According to r2SCAN+rVV10, a surface Ru atom (bonded to 9 Ru, and to Br and Ti of the adsorbate; 1.2 Å below the adsorbate-free surface's top heavy atom; one of 2 alike) beside reacted TiBr4 (split into Br3Ti (on O and Ru) and Br (on Ru)) on Ru(0001)-(2×2) with 0.25 ML of O in hcp sites (θ = 0.99 nm⁻²) (remark: other products may be lower) has a shortest bond length Ru-Ru of 2.59 Å, a longest bond length Ru-Ru of 2.72 Å, a bond length Ru-Br (to the adsorbate) of 2.59 Å and a bond length Ru-Ti (to the adsorbate) of 3.25 Å.